When a Ga atom (bonded to 4 O at 1.81 to 1.91 Å) in amorphous In-Ga-O with In:Ga = 1:5 (defect-free, quenched sample 4) is calculated with LAK on r2SCAN geometries (remark: such values missed their lab check; a learned potential made the glass), the quadrupole coupling C_Q of ⁷¹Ga is -22.0 MHz.
We ran PBEsol on the band of the O-H stretch of weakly hydrogen-bonded OH bonded to two Al (the 3rd highest in wavenumber of 3 such; one mode per cell) at the reacting site after the step Ru(dmbd)(CO)3 → Ru(dmbd)(CO)2* + CO (dmbd = 2,3-dimethylbutadiene) on surface-hydroxylated α-Al2O3(0001) with bridge-bonded OH at an areal density of 15.3 nm⁻² (1.4 nm² cell) (remark: such values missed their lab check in r2SCAN+rVV10; the product may have lower forms) and found that its harmonic wavenumber is 3530 cm-1.
When an ordered monolayer of the sulfonic acid C8H18O3S (R-SO3H → RSO3* + H*, R = octyl, H* on a surface anion) on bare tetragonal SrTiO3(001), SrO-ended (3.3 molecules per nm², 1 per cell) is calculated with optB88-vdW on rev-vdW-DF2 geometries (remark: this kind of calculation missed its lab check; such changes were mostly too negative), the change in work function on coating (the step in the vacuum level, with no band bending) is 1.40 eV.
When an isolated [110] nanowire with a diameter of 0.63 nm, made of Ru2Al3 in I4/mmm (10 atoms per repeat, as Al6Ru4) is calculated with PBEsol on rescaled r2SCAN geometries (remark: not checked against measurements), the excess energy over the bulk crystal (0 K) is 1.398 eV/atom and the excess energy per nominal surface area (0 K) is 2.61 J/m².
We ran ωB97X-D3(BJ) on the reactant complex of the gas-phase protolysis TaH3Cp2 + HCOOH → TaH2(HCOO)Cp2 + H2 (singlet) and found that its H-H distance (bond that the reaction forms) is 1.52 Å and its H-H Mayer bond order (bond that the reaction forms) is 0.10.
When the gas-phase insertion MoHCp(CO)3 + SiF2 → Mo(SiHF2)Cp(CO)3 is calculated with transition-state theory with Eckart tunneling on ωB97M-V//ωB97X-D3(BJ) (remark: this method missed its lab check on rates; part of the path wasn't followed, so the barrier may be higher; may be far slower at low pressure), the log10 of the reaction probability per collision (100 °C, high-pressure limit) is -20.1, the log10 of the reaction probability per collision (200 °C, high-pressure limit) is -17.0, the log10 of the reaction probability per collision (300 °C, high-pressure limit) is -14.9 and the log10 of the reaction probability per collision (400 °C, high-pressure limit) is -13.4.
We ran G0W0@ωB97X-D3(BJ)//ωB97X-D3(BJ) on gaseous Ga(C5Me5)Me2 (name: dimethyl(pentamethylcyclopentadienyl)gallium) and found that its binding energy of occupied level 1 (counted from the highest, with levels of like energy grouped) is 7.5 eV.
When a wurtzite-type Zn0.67Mg0.33O(0001) capacitor with V-terminated VN(111) electrodes at zero bias (8 cation planes thick, ordered alloy with zigzag chains of the rarer cation, rock-salt VN strained to fit the film, single domain) is calculated with RPBE on r2SCAN+rVV10 geometries (remark: the same calculation in HSE06 missed its lab check; an electrode reconstructed; an interface reacted; carriers spilled into the film in r2SCAN+rVV10, so barriers and fields reflect a pinned band edge, not the interface), the electron barrier (interface that the polarization points away from) is -1.18 eV, the electron barrier (interface that the polarization points toward) is 0.32 eV, the hole barrier (interface that the polarization points away from) is 2.98 eV and the hole barrier (interface that the polarization points toward) is 1.48 eV.
When a Zn atom (bonded to 5 O; to 4 O without the defect; 3.63 Å from the defect) at an O vacancy with one H 2.5 Å away (charge -1; as H on metal; the missing O was bonded to 2 In and 2 Zn; the metals nearest to the vacant site are In at 1.6 Å, In at 1.9 Å, In at 2.5 Å, Zn at 2.5 Å and Zn at 2.8 Å) in amorphous In-Ga-Zn-O (In:Ga:Zn = 5:1:6) is calculated with LAK on r2SCAN geometries (remark: such values missed their lab check; a learned potential made the glass; it may ionize in a larger cell; metals trap two of the electrons, and in HSE06 such forms are almost never as stable as charge +1; includes a lasting rearrangement of the glass; the sign means little, as η is near 1), the quadrupole coupling C_Q of ⁶⁷Zn is -13.4 MHz.
When an antiparallel bilayer of H-WTe2 in AbA BaB stacking (sites lettered from the bottom, anions in capitals) is calculated with HSE06 on r2SCAN+rVV10 geometries (remark: not checked against measurements), the calculated band gap is 1.42 eV.
We ran r2SCAN + one-dimensional multiphonon theory with HSE06 coupling on Cr_Zn in ZnSe (net spin 3 μB at charge +1 and 4 μB at charge 0) (remark: from an extrapolated curve; such values missed their lab check badly, and real capture can be far faster) and found that its direct multiphonon capture cross-section at 300 K (hole capture at charge 0) is 3.3e-15 cm².
We ran r2SCAN on r2SCAN+rVV10 geometries on a freestanding (011)-oriented Hf0.5Zr0.5O2 thin film 8 cation layers thick, cut from the ferroelectric orthorhombic Pca2_1 phase (polar axis c, Hf and Zr in alternate planes, with 1 × (NH2⁻ added on the positive face and H⁺ added on the negative face) per 37 Å² cell) (remark: not checked against measurements; the bare film is only metastable) and found that its energy change from the bare film (per pair of charges put on the faces, taking up NH3, negative if favorable) is -2.166 eV.